Q: What does HISS give for an O vacancy that has trapped two H in amorphous In–Ga–Zn oxide of composition In:Ga:Zn = 1:3:6 (mean value over the sites) (remark: a learned potential made the glass; not checked against measurements)?
A: The reaction energy per H for filling the vacancy from H2 gas (negative = favorable), charge state 0 when empty and 0 when filled, Fermi level at the CBM is -0.09 eV and the reaction energy per H for filling the vacancy from H2 gas (negative = favorable), charge state +2 when empty and 0 when filled, Fermi level at the CBM is -0.59 eV.

Q: What does HSE06 (relaxed in HSE06) give for an H-occupied O vacancy in amorphous In-Zn oxide with In:Zn = 1:2 (mean value over the sites) (remark: a learned potential made the glass; not checked against measurements)?
A: The reaction energy per H for filling the vacancy from H2 gas (negative = favorable), charge state 0 when empty and +1 when filled, Fermi level at the CBM is -0.55 eV and the reaction energy per H for filling the vacancy from H2 gas (negative = favorable), charge state +2 when empty and +1 when filled, Fermi level at the CBM is -0.28 eV.

Q: What does HSE06 give for substitutional hydrogen on an oxygen site, H_O, in amorphous indium gallium zinc oxide (In:Ga:Zn = 3:2:1) (3-site average, local environment 2 In + 2 Ga) (remark: a learned potential made the glass; not checked against measurements)?
A: The reaction energy per H for filling the vacancy from H2 gas (negative = favorable), charge state +2 when empty and +1 when filled, Fermi level at the CBM is -0.31 eV.

Task: estimate the HSE06 result for an H-occupied O vacancy in amorphous Ga-Zn oxide with Ga:Zn = 1:1 (5-site average, local environment 1 Ga + 3 Zn) (remark: a learned potential made the glass; not checked against measurements).
Answer: reaction energy per H for filling the vacancy from H2 gas (negative = favorable), charge state 0 when empty and +1 when filled, Fermi level at the CBM -0.08 eV

Q: What does HISS give for an O vacancy holding two H in amorphous InGaZnO4 (mean over sites) (remark: a learned potential made the glass; not checked against measurements)?
A: The reaction energy per H for filling the vacancy from H2 gas (negative = favorable), charge state 0 when empty and 0 when filled, Fermi level at the CBM is 0.07 eV and the reaction energy per H for filling the vacancy from H2 gas (negative = favorable), charge state +2 when empty and 0 when filled, Fermi level at the CBM is -0.36 eV.

Task: estimate the HISS result for substitutional hydrogen on an oxygen site, H_O, in amorphous indium gallium zinc oxide (In:Ga:Zn = 5:1:3) (mean value over the sites) (remark: a learned potential made the glass; not checked against measurements).
Answer: reaction energy per H for filling the vacancy from H2 gas (negative = favorable), charge state 0 when empty and +1 when filled, Fermi level at the CBM -0.45 eV and reaction energy per H for filling the vacancy from H2 gas (negative = favorable), charge state +2 when empty and +1 when filled, Fermi level at the CBM -0.59 eV

Task: estimate the HSE06 result for an H-occupied O vacancy in amorphous In-Ga oxide with In:Ga = 1:5 (9-site average, local environment 1 In + 2 Ga) (remark: a learned potential made the glass; not checked against measurements).
Answer: reaction energy per H for filling the vacancy from H2 gas (negative = favorable), charge state 0 when empty and +1 when filled, Fermi level at the CBM 0.07 eV

Task: estimate the HSE06 result for an O vacancy holding one H in amorphous In-Ga-Zn oxide (In:Ga:Zn = 4:1:1) (mean over sites) (remark: a learned potential made the glass; not checked against measurements).
Answer: reaction energy per H for filling the vacancy from H2 gas (negative = favorable), charge state 0 when empty and +1 when filled, Fermi level at the CBM -0.60 eV and reaction energy per H for filling the vacancy from H2 gas (negative = favorable), charge state +2 when empty and +1 when filled, Fermi level at the CBM 0.11 eV

Q: What does HSE06 give for an H-occupied O vacancy in amorphous In-Ga oxide with In:Ga = 2:1 (4-site average, local environment 2 In + 2 Ga) (remark: a learned potential made the glass; not checked against measurements)?
A: The reaction energy per H for filling the vacancy from H2 gas (negative = favorable), charge state +2 when empty and +1 when filled, Fermi level at the CBM is -0.09 eV.

Q: What does r2SCAN give for substitutional hydrogen on an oxygen site, H_O, in amorphous indium gallium zinc oxide (In:Ga:Zn = 10:1:1) (mean value over the sites) (remark: a learned potential made the glass; not checked against measurements)?
A: The reaction energy per H for filling the vacancy from H2 gas (negative = favorable), charge state 0 when empty and +1 when filled, Fermi level at the CBM is -0.71 eV and the reaction energy per H for filling the vacancy from H2 gas (negative = favorable), charge state +2 when empty and +1 when filled, Fermi level at the CBM is 0.10 eV.

Task: estimate the HSE06 result for an H-occupied O vacancy in amorphous In-Ga oxide with In:Ga = 1:1 (mean value over the sites) (remark: a learned potential made the glass; not checked against measurements).
Answer: reaction energy per H for filling the vacancy from H2 gas (negative = favorable), charge state 0 when empty and +1 when filled, Fermi level at the CBM -0.26 eV and reaction energy per H for filling the vacancy from H2 gas (negative = favorable), charge state +2 when empty and +1 when filled, Fermi level at the CBM -0.31 eV

Task: estimate the r2SCAN result for a doubly H-occupied O vacancy in amorphous indium zinc oxide (In/Zn = 5/1) (mean value over the sites) (remark: a learned potential made the glass; not checked against measurements).
Answer: reaction energy per H for filling the vacancy from H2 gas (negative = favorable), charge state +2 when empty and 0 when filled, Fermi level at the CBM 0.79 eV and reaction energy per H for filling the vacancy from H2 gas (negative = favorable), charge state 0 when empty and 0 when filled, Fermi level at the CBM 0.01 eV

Task: estimate the r2SCAN result for substitutional hydrogen on an oxygen site, H_O, in amorphous indium gallium zinc oxide (In:Ga:Zn = 3:1:1) (mean value over the sites) (remark: a learned potential made the glass; not checked against measurements).
Answer: reaction energy per H for filling the vacancy from H2 gas (negative = favorable), charge state 0 when empty and +1 when filled, Fermi level at the CBM -0.85 eV and reaction energy per H for filling the vacancy from H2 gas (negative = favorable), charge state +2 when empty and +1 when filled, Fermi level at the CBM 0.01 eV

Task: estimate the HSE06 (relaxed in HSE06) result for substitutional hydrogen on an oxygen site, H_O, in amorphous indium tin zinc oxide (In:Sn:Zn = 3:1:2) (mean value over the sites) (remark: a learned potential made the glass; not checked against measurements).
Answer: reaction energy per H for filling the vacancy from H2 gas (negative = favorable), charge state 0 when empty and +1 when filled, Fermi level at the CBM -0.55 eV

Q: What does HSE06 give for one H substituting for O in amorphous Ga2O3 (mean value over the sites) (remark: a learned potential made the glass; not checked against measurements)?
A: The reaction energy per H for filling the vacancy from H2 gas (negative = favorable), charge state 0 when empty and +1 when filled, Fermi level at the CBM is 0.25 eV and the reaction energy per H for filling the vacancy from H2 gas (negative = favorable), charge state +2 when empty and +1 when filled, Fermi level at the CBM is -1.26 eV.

Task: estimate the HSE06 result for substitutional hydrogen on an oxygen site, H_O, in amorphous indium gallium zinc oxide (In:Ga:Zn = 2:1:1) (5-site average, local environment 3 In + 1 Zn) (remark: a learned potential made the glass; not checked against measurements).
Answer: reaction energy per H for filling the vacancy from H2 gas (negative = favorable), charge state 0 when empty and +1 when filled, Fermi level at the CBM -0.33 eV and reaction energy per H for filling the vacancy from H2 gas (negative = favorable), charge state +2 when empty and +1 when filled, Fermi level at the CBM -0.37 eV

Task: estimate the HSE06 (relaxed in HSE06) result for an O vacancy that has trapped two H in amorphous In–Ga–Zn oxide of composition In:Ga:Zn = 1:1:2 (mean value over the sites) (remark: a learned potential made the glass; not checked against measurements).
Answer: reaction energy per H for filling the vacancy from H2 gas (negative = favorable), charge state 0 when empty and 0 when filled, Fermi level at the CBM 0.15 eV and reaction energy per H for filling the vacancy from H2 gas (negative = favorable), charge state +2 when empty and 0 when filled, Fermi level at the CBM -0.19 eV

Q: What does DD-PBE0 give for an O vacancy holding one H in amorphous Ga-Zn oxide (Ga:Zn = 1:2) (mean over sites) (remark: a learned potential made the glass; not checked against measurements)?
A: The reaction energy per H for filling the vacancy from H2 gas (negative = favorable), charge state 0 when empty and +1 when filled, Fermi level at the CBM is 0.39 eV and the reaction energy per H for filling the vacancy from H2 gas (negative = favorable), charge state +2 when empty and +1 when filled, Fermi level at the CBM is -1.66 eV.

Task: estimate the r2SCAN result for a doubly H-occupied O vacancy in amorphous indium zinc oxide (In/Zn = 1/3) (mean value over the sites) (remark: a learned potential made the glass; not checked against measurements).
Answer: reaction energy per H for filling the vacancy from H2 gas (negative = favorable), charge state 0 when empty and 0 when filled, Fermi level at the CBM 0.16 eV and reaction energy per H for filling the vacancy from H2 gas (negative = favorable), charge state +2 when empty and 0 when filled, Fermi level at the CBM 0.65 eV

Task: estimate the r2SCAN result for an O vacancy that has trapped two H in amorphous In–Ga–Zn oxide of composition In:Ga:Zn = 2:1:2 (mean value over the sites) (remark: a learned potential made the glass; not checked against measurements).
Answer: reaction energy per H for filling the vacancy from H2 gas (negative = favorable), charge state 0 when empty and 0 when filled, Fermi level at the CBM 0.12 eV and reaction energy per H for filling the vacancy from H2 gas (negative = favorable), charge state +2 when empty and 0 when filled, Fermi level at the CBM 0.34 eV

Task: estimate the HSE06 result for an H-occupied O vacancy in amorphous Ga-Zn oxide with Ga:Zn = 1:5 (mean value over the sites) (remark: a learned potential made the glass; not checked against measurements).
Answer: reaction energy per H for filling the vacancy from H2 gas (negative = favorable), charge state 0 when empty and +1 when filled, Fermi level at the CBM -0.23 eV and reaction energy per H for filling the vacancy from H2 gas (negative = favorable), charge state +2 when empty and +1 when filled, Fermi level at the CBM -1.12 eV

Q: What does HISS give for an O vacancy holding one H in amorphous In-Ga-Zn oxide (In:Ga:Zn = 2:3:1) (mean over sites) (remark: a learned potential made the glass; not checked against measurements)?
A: The reaction energy per H for filling the vacancy from H2 gas (negative = favorable), charge state 0 when empty and +1 when filled, Fermi level at the CBM is -0.04 eV and the reaction energy per H for filling the vacancy from H2 gas (negative = favorable), charge state +2 when empty and +1 when filled, Fermi level at the CBM is -0.87 eV.

Q: What does HSE06 give for an H-occupied O vacancy in amorphous Ga-Zn oxide with Ga:Zn = 5:1 (mean value over the sites) (remark: a learned potential made the glass; not checked against measurements)?
A: The reaction energy per H for filling the vacancy from H2 gas (negative = favorable), charge state 0 when empty and +1 when filled, Fermi level at the CBM is 0.46 eV and the reaction energy per H for filling the vacancy from H2 gas (negative = favorable), charge state +2 when empty and +1 when filled, Fermi level at the CBM is -1.05 eV.

Task: estimate the HSE06 (relaxed in HSE06) result for substitutional hydrogen on an oxygen site, H_O, in amorphous indium gallium zinc oxide (In:Ga:Zn = 4:2:3) (mean value over the sites) (remark: a learned potential made the glass; not checked against measurements).
Answer: reaction energy per H for filling the vacancy from H2 gas (negative = favorable), charge state 0 when empty and +1 when filled, Fermi level at the CBM -0.37 eV and reaction energy per H for filling the vacancy from H2 gas (negative = favorable), charge state +2 when empty and +1 when filled, Fermi level at the CBM -0.46 eV

Task: estimate the HISS result for an H-occupied O vacancy in amorphous In-Zn oxide with In:Zn = 1:1 (mean value over the sites) (remark: a learned potential made the glass; not checked against measurements).
Answer: reaction energy per H for filling the vacancy from H2 gas (negative = favorable), charge state 0 when empty and +1 when filled, Fermi level at the CBM -0.44 eV and reaction energy per H for filling the vacancy from H2 gas (negative = favorable), charge state +2 when empty and +1 when filled, Fermi level at the CBM -0.77 eV

Task: estimate the HSE06 (relaxed in HSE06) result for a doubly H-occupied O vacancy in amorphous gallium zinc oxide (Ga/Zn = 2/1) (mean value over the sites) (remark: a learned potential made the glass; not checked against measurements).
Answer: reaction energy per H for filling the vacancy from H2 gas (negative = favorable), charge state 0 when empty and 0 when filled, Fermi level at the CBM 0.09 eV and reaction energy per H for filling the vacancy from H2 gas (negative = favorable), charge state +2 when empty and 0 when filled, Fermi level at the CBM -0.44 eV

Task: estimate the HSE06 result for substitutional hydrogen on an oxygen site, H_O, in amorphous indium gallium zinc oxide (In:Ga:Zn = 1:3:2) (5-site average, local environment 2 Ga + 1 Zn) (remark: a learned potential made the glass; not checked against measurements).
Answer: reaction energy per H for filling the vacancy from H2 gas (negative = favorable), charge state 0 when empty and +1 when filled, Fermi level at the CBM 0.18 eV and reaction energy per H for filling the vacancy from H2 gas (negative = favorable), charge state +2 when empty and +1 when filled, Fermi level at the CBM -1.28 eV